First-principles data

- V₂Mo in P3̄m1, (011̄1) surface plane: DFT-r2SCAN surface energy 2.83 J/m2
- LiNb₃O₈ (lithium triniobate) in P2₁/c, (101) surface plane: DFT-r2SCAN surface energy 0.87 J/m2
- AlWO4 in C2/m, (31-1) surface: r²SCAN+U+rVV10 surface energy 1.79 J/m2
- Rb₃ReO₅ in P2₁, (010) surface plane: DFT-r2SCAN surface energy 0.27 J/m2
- HfTi2Nb4Mo in R-3m, (11-20) surface: DFT-r2SCAN surface energy 2.10 J/m2
- Cs3AlO3 in P21/c, (010) surface: DFT-r2SCAN surface energy 0.15 J/m2
- OsGe₂ (osmium digermanide) in C2/m, (110) surface plane: DFT-r2SCAN surface energy 1.41 J/m2
- Tc₂Ru₃C in P6̄m2, (101̄1) surface plane: DFT-r2SCAN surface energy 3.24 J/m2
- K2PbUO6 in Fm-3m, (210) surface: DFT-r2SCAN (remark: may be polar) surface energy 0.94 J/m2
- NaLi₂BaYCd₂Sb₄ in P2₁/m, (101) surface plane: DFT-r2SCAN surface energy 0.37 J/m2
- InGa₂Al₂Sb₅ in C2, (321) surface plane: r²SCAN+rVV10 surface energy 0.69 J/m2
- rutile titanium dioxide in P4₂/mnm, (301) surface plane: DFT-r2SCAN surface energy 1.09 J/m2; vs experiment: TiO2 (rutile, P42/mnm): mean surface energy = 2.2 J/m² (surface enthalpy)
- Ta4WAs5 in I41, (101) surface: r²SCAN+rVV10 surface energy 2.23 J/m2
- Cs₂Te₂S in Pnma, (011) surface plane: r²SCAN+rVV10 surface energy 0.24 J/m2
- SmNi₂Si₂ in I4/mmm, (103) surface plane, NM calculation: DFT-PBEsol surface energy 1.64 J/m2
- Mg₆Pd₃Sn in P4/mmm, (001) surface plane: DFT-PBEsol surface energy 0.63 J/m2